Simulation summary

With r2SCAN, we obtain for the PtCu3Be4 (114) surface (space group I4/mmm) a γ_surf of 1.78 J m⁻².

With r2SCAN+rVV10, we obtain for In6HfS8 (space group Fm-3m) a minimum plasma energy over polarizations of 3.94 eV, an intermediate-to-maximum principal plasma frequency ratio of 1, a flat-surface absorptance averaged over the solar spectrum of 52 %, a luminous transmittance in daylight (10 nm film) of 52 %, a plasmonic figure of merit −ε′/ε″ at 633 nm of 0.00 and a R at 633 nm of 31 %.

Calculations on PtZn2Si (space group I-42d) with r2SCANh yield a mass density of 8.69 g/cm^3 and an energy relative to the most stable decomposition products of 510 meV/atom.

With r2SCAN, we obtain for DyAlB4 (space group Cmmm) an incompressibility of 186 GPa.